First-principles data

r²SCAN+rVV10 gives CuNi4Se5 (space group C2/c) a theoretical density of 7.21 g/cc, an energy of cohesion of 4.03 eV per atom and an electronic density of states at the Fermi level N(EF) of 0.376 per eV per atom.
r²SCAN+rVV10 gives Ti2CO2 (space group Pnnm) a theoretical density of 4.34 g/cc, a decomposition energy ΔEd (compound minus competing phases) of 208 meV per atom, an energy of cohesion of 6.89 eV per atom and an electronic density of states at the Fermi level N(EF) of 0.03 per eV per atom.
DFT-r2SCAN gives tungsten trioxide (space group #26) (spin polarisation off) a theoretical density of 6.90 g/cc and an energy of cohesion of 6.43 eV per atom. In experiments on WO3 (P21/c), the density is 7.16 g/cm³ (crystalline, approximate) and the cohesive energy is 2439.8 kJ/mol (enthalpy of atomisation at 298.15 K).
r²SCAN+rVV10 gives OsSe2 (space group Pa-3) a theoretical density of 10.94 g/cc, a decomposition energy ΔEd (compound minus competing phases) of -119 meV per atom, an energy of cohesion of 4.95 eV per atom and an electronic density of states at the Fermi level N(EF) of 0.02 per eV per atom. Experiment gives OsSe2 (Pa-3) a cohesive energy of 4.42 eV per atom (heats of formation).
DFT-r2SCAN predicts that Mo7Si3 (space group #65) has a theoretical density of 8.69 g/cc, a decomposition energy ΔEd (compound minus competing phases) of 122 meV per atom, an energy of cohesion of 5.58 eV per atom and an electronic density of states at the Fermi level N(EF) of 0.53 per eV per atom.
DFT-r2SCAN gives WVN3 (space group #29) a theoretical density of 9.55 g/cc and an energy of cohesion of 6.13 eV per atom.
r²SCAN+U predicts that iron(III) fluoride (space group #59) has a theoretical density of 3.69 g/cc and a decomposition energy ΔEd (compound minus competing phases) of 154 meV per atom. In experiments on FeF3 (hexagonal), the density is 3.52 g/cm³.
r²SCAN+rVV10 predicts that In3P2 (space group Pm) has a theoretical density of 5.23 g/cc, a decomposition energy ΔEd (compound minus competing phases) of 19 meV per atom, an energy of cohesion of 3.27 eV per atom and an electronic density of states at the Fermi level N(EF) of 0.10 per eV per atom.
r²SCAN+rVV10 predicts that Si2TeO7 (space group #148) (spin polarisation off) has a theoretical density of 3.65 g/cc and an energy of cohesion of 5.41 eV per atom.
r²SCAN+rVV10 gives Sc2CoSe4 (space group #227) a theoretical density of 4.75 g/cc and an energy of cohesion of 4.92 eV per atom.
DFT-r2SCAN predicts that Ga2FeGe (space group #36) has a theoretical density of 7.55 g/cc, a decomposition energy ΔEd (compound minus competing phases) of 142 meV per atom, an energy of cohesion of 3.49 eV per atom and an electronic density of states at the Fermi level N(EF) of 0.45 per eV per atom.
DFT-r2SCAN gives Ga2RhCa (space group #63) a theoretical density of 6.17 g/cc, a decomposition energy ΔEd (compound minus competing phases) of 27 meV per atom, an energy of cohesion of 3.99 eV per atom and an electronic density of states at the Fermi level N(EF) of 0.48 per eV per atom.
DFT-r2SCAN gives silver selenate (space group #227) a theoretical density of 6.27 g/cc, a decomposition energy ΔEd (compound minus competing phases) of 25 meV per atom and an energy of cohesion of 3.32 eV per atom.
DFT-r2SCAN gives Ru7C (space group #166) (spin polarisation off) a theoretical density of 11.85 g/cc, an energy of cohesion of 6.39 eV per atom and an electronic density of states at the Fermi level N(EF) of 0.659 per eV per atom.
DFT-r2SCAN predicts that Hf2SrBaN4 (space group #61) has a theoretical density of 7.17 g/cc, a decomposition energy ΔEd (compound minus competing phases) of 68 meV per atom and an energy of cohesion of 5.99 eV per atom.
DFT-r2SCAN predicts that CaCuMgVSe4 (space group P4/nmm) has a theoretical density of 4.88 g/cc, a decomposition energy ΔEd (compound minus competing phases) of 206 meV per atom, an energy of cohesion of 3.93 eV per atom and an electronic density of states at the Fermi level N(EF) of 0.47 per eV per atom.
r²SCAN+rVV10 predicts that ZnAl2TiS6 (space group P2/m) (no spin) has a theoretical density of 3.25 g/cc and an energy of cohesion of 4.54 eV per atom.
r²SCAN+rVV10 gives PtSi2O6 (space group #2) a theoretical density of 4.85 g/cc, a decomposition energy ΔEd (compound minus competing phases) of 54 meV per atom and an energy of cohesion of 5.86 eV per atom.
DFT-r2SCAN predicts that Zr2CuSi (space group Pnma) has a theoretical density of 6.50 g/cc, a decomposition energy ΔEd (compound minus competing phases) of 57 meV per atom, an energy of cohesion of 5.58 eV per atom and an electronic density of states at the Fermi level N(EF) of 0.49 per eV per atom.
DFT-r2SCAN predicts that NbFeTe2 (space group #53) has a theoretical density of 6.78 g/cc, a decomposition energy ΔEd (compound minus competing phases) of 58 meV per atom, an energy of cohesion of 4.26 eV per atom and an electronic density of states at the Fermi level N(EF) of 0.37 per eV per atom.
r²SCAN+U gives NaV4O8 (space group P-1) a theoretical density of 4.06 g/cc and a decomposition energy ΔEd (compound minus competing phases) of 43 meV per atom.
r²SCAN+rVV10 gives GeSi2P4 (space group #164) a theoretical density of 3.07 g/cc, a decomposition energy ΔEd (compound minus competing phases) of 146 meV per atom, an energy of cohesion of 3.98 eV per atom and an electronic density of states at the Fermi level N(EF) of 0.12 per eV per atom.
r²SCAN+rVV10 predicts that GaTl3Sb4 (space group #215) has a theoretical density of 7.04 g/cc, a decomposition energy ΔEd (compound minus competing phases) of 130 meV per atom and an energy of cohesion of 2.60 eV per atom.
DFT-r2SCAN gives Tl3HSe2O8 (space group #12) a theoretical density of 6.35 g/cc, a decomposition energy ΔEd (compound minus competing phases) of 8 meV per atom and an energy of cohesion of 3.48 eV per atom.